| crystal | space group | system | functional | result |
|---|---|---|---|---|
| HfFeGe | I4/mmm | (100) surface, 5.6 Å film | DFT-PBEsol | mean nearest-neighbour distance 2.521 Å; z_max − z_min of the slab's atomic positions 3.940 Å; shortest interatomic distance 2.435 Å |
| Fe-Co-Ga compound Fe₅Co₆Ga | Immm | (001) facet, 6.0-Å-thick slab | DFT-PBEsol | mean nearest-neighbour distance 2.395 Å; z_max − z_min of the slab's atomic positions 4.026 Å; shortest interatomic distance 2.365 Å |
| Ta2Co3Si | P63/mmc | (10-10) surface, 8.3 Å film | DFT (r2SCAN) | mean nearest-neighbour distance 2.445 Å; z_max − z_min of the slab's atomic positions 7.014 Å; shortest interatomic distance 2.310 Å |
| Ta-W-Pt compound Ta₅W₄Pt | P4/mmm | (110) facet, 6.9-Å-thick slab | DFT (r2SCAN) | mean nearest-neighbour distance 2.716 Å; z_max − z_min of the slab's atomic positions 4.553 Å; shortest interatomic distance 2.686 Å |
| ilmenite-type MgGeO3 | R-3 | (10-11) surface, 4.1 Å film | hybrid DFT (HSE06) | mean nearest-neighbour distance 1.885 Å; z_max − z_min of the slab's atomic positions 2.801 Å; shortest interatomic distance 1.845 Å |
| TmPtSb | F-43m | (110) surface, 4.6 Å film | DFT-PBEsol | mean nearest-neighbour distance 2.673 Å; z_max − z_min of the slab's atomic positions 2.598 Å; shortest interatomic distance 2.670 Å |
| Mg-Pd-Sn compound Mg₂Pd₄Sn₃ | - | (001)-oriented slab, ~9 Å thick ({0001} of the parent hexagonal lattice), outermost Sn replaced by Pb | DFT-PBEsol | mean nearest-neighbour distance 2.747 Å; geometric thickness (center to center of the outermost atoms) 7.852 Å; nearest-neighbour separation between a substitutional atom and the host film 2.919 Å |
| Ni-Zn-Al compound Ni₄ZnAl₃ | P4/mmm | (110) facet, 4.0-Å-thick slab | DFT (r2SCAN) | mean nearest-neighbour distance 2.437 Å; z_max − z_min of the slab's atomic positions 2.293 Å; shortest interatomic distance 2.411 Å |
| Ru-Cu compound RuCu | - | (11-20)-oriented slab, ~8 Å thick, outermost Ru replaced by Co | DFT-PBEsol | mean nearest-neighbour distance 2.408 Å; geometric thickness (center to center of the outermost atoms) 6.068 Å; nearest-neighbour separation between a substitutional atom and the host film 2.329 Å |
| Pd₅Te (palladium telluride) | Cmmm | (010) facet, 11.5-Å-thick slab | DFT (r2SCAN) | mean nearest-neighbour distance 2.736 Å; z_max − z_min of the slab's atomic positions 9.393 Å; shortest interatomic distance 2.694 Å |
| InGaP2 | Pmc21 | (110) surface, 10.3 Å film | hybrid DFT (HSE06) | mean nearest-neighbour distance 2.377 Å; z_max − z_min of the slab's atomic positions 8.526 Å; shortest interatomic distance 2.259 Å |
| Zr₆Al₂P (zirconium aluminum phosphide) | P-62m | (10-10) facet, 6.5-Å-thick slab | DFT (r2SCAN) | mean nearest-neighbour distance 2.745 Å; z_max − z_min of the slab's atomic positions 4.739 Å; shortest interatomic distance 2.641 Å |
| Zr₄GaPN₂ (11-20) surface | P-6m2 | 6.6-Å-thick slab | DFT (r2SCAN) | mean nearest-neighbour distance 2.261 Å; z_max − z_min of the slab's atomic positions 5.570 Å; shortest interatomic distance 2.099 Å |
| Nb₃C₂ (niobium carbide) | R-3c | (0001) facet, 10.0-Å-thick slab | DFT (r2SCAN) | mean nearest-neighbour distance 2.114 Å; z_max − z_min of the slab's atomic positions 9.224 Å; shortest interatomic distance 2.036 Å |
| CuAl₂Se₃I (010) surface | Cm | 3.9-Å-thick slab | DFT (r2SCAN) | mean nearest-neighbour distance 2.315 Å; z_max − z_min of the slab's atomic positions 3.820 Å; shortest interatomic distance 2.243 Å |
| HfPt2Cu | - | (100) film, about 8 Å thick ({110} on the underlying tetragonal axes), with Zn for the outermost Cu | DFT-PBEsol | mean nearest-neighbour distance 2.736 Å; geometric thickness (center to center of the outermost atoms) 6.580 Å; nearest-neighbour separation between a substitutional atom and the host film 2.798 Å |
| Ir-Pt-Ni compound IrPt₄Ni₅ | P4/mmm | (110) facet, 7.6-Å-thick slab | DFT (r2SCAN) | mean nearest-neighbour distance 2.554 Å; z_max − z_min of the slab's atomic positions 5.719 Å; shortest interatomic distance 2.487 Å |
| In-Ga-Sn compound InGa₂Sn | P4/nmm | (101) facet, 4.1-Å-thick slab | DFT-PBEsol | mean nearest-neighbour distance 2.853 Å; z_max − z_min of the slab's atomic positions 3.723 Å; shortest interatomic distance 2.731 Å |
| Co3PtPd | R3m | (11-20) surface, 9.2 Å film | DFT-PBEsol | mean nearest-neighbour distance 2.433 Å; z_max − z_min of the slab's atomic positions 8.009 Å; shortest interatomic distance 2.284 Å |
| InSnSb (indium tin antimonide) | R3m | (11-20) facet, 6.3-Å-thick slab | DFT (r2SCAN) | mean nearest-neighbour distance 2.950 Å; z_max − z_min of the slab's atomic positions 4.609 Å; shortest interatomic distance 2.868 Å |
| Ti-Mo compound Ti₅Mo | P-1 | (001) facet, 13.2-Å-thick slab | DFT (r2SCAN) | mean nearest-neighbour distance 2.606 Å; z_max − z_min of the slab's atomic positions 10.85 Å; shortest interatomic distance 2.530 Å |
| Hf₂CN (100) surface | P4/nmm | 6.4-Å-thick slab | DFT (r2SCAN) | mean nearest-neighbour distance 2.144 Å; z_max − z_min of the slab's atomic positions 4.709 Å; shortest interatomic distance 2.096 Å |
| BiGaSnTe (bismuth gallium tin telluride) | R3m | nanosheet, 2 layers thick | r²SCAN+D3(BJ) | mean nearest-neighbour distance 2.703 Å; geometric thickness (center to center of the outermost atoms) 13.78 Å; mean layer spacing 8.562 Å |
| Zr-Nb-Bi compound Zr₂NbBi | P4/mmm | (110) facet, 12.9-Å-thick slab | DFT (r2SCAN) | mean nearest-neighbour distance 2.958 Å; z_max − z_min of the slab's atomic positions 11.36 Å; shortest interatomic distance 2.848 Å |